Computed values

Crystal & Symmetry & Method & Mean interband ε2 from 800 to 2500 nm \\
\hline
YHfNi2As2 & P63/mmc & r²SCAN & 15 \\
LaTaCo & P4/nmm, No. 129 & r²SCAN & 20 \\
La$_{2}$AlGe$_{2}$ & C2/m, No. 12 & r²SCAN & 27 \\
FeAlSi & I4mm & r²SCAN & 10 \\
Ti$_{4}$InSnN$_{2}$ & P-6m2, No. 187 & r²SCAN & 34 \\
LaIr2Si & I41/amd & r²SCAN & 30 \\
Zr$_{2}$CuAu & P4mm, No. 99 & r²SCAN & 19 \\
Mg$_{3}$Pd$_{2}$Pt & P-3m1, No. 164 & r²SCAN & 24 \\
ZrTiC2 & R-3m & r²SCAN & 26 \\
ordered Zr$_{0.5}$Ti$_{0.5}$Pd$_{2}$ & Cmcm, No. 63 & r²SCAN & 34 \\
NbV$_{2}$S & Cmcm, No. 63 & r²SCAN & 53 \\
YSc$_{2}$Ga$_{4}$ & I4/mmm, No. 139 & r²SCAN & 22 \\
LaInAl & P-6m2, No. 187 & r²SCAN & 16 \\
BaAu$_{2}$Si & Pm, No. 6 & r²SCAN & 18 \\
Rh$_{4}$Al & I4/m, No. 87 & r²SCAN & 89 \\
PdPt6Cu5 & P2/m & r²SCAN & 50 \\
Ti$_{2}$Co$_{2}$Ga & Immm, No. 71 & r²SCAN & 33 \\
As$_{16}$Te$_{3}$ & R-3m, No. 166 & r2SCAN+rVV10 & 39 \\
FePdAl$_{2}$ & P4/mmm, No. 123 & r²SCAN & 21 \\
Th3Ni4Si4 & Immm & r²SCAN & 32 \\
Y$_{2}$ZnAl$_{3}$ & Fmmm, No. 69 & r²SCAN & 22 \\
V4InC2S & P-6m2 & r²SCAN & 39 \\
MgAg$_{12}$Al$_{3}$ & P4/mmm, No. 123 & r²SCAN & 19 \\
BaPtGeSi$_{2}$ & I4mm, No. 107 & r²SCAN & 35 \\